DFT results

According to HSEsol, InGa2AlSb4 in P-42m (remark: doubtful) has a me* of 0.06 m_e.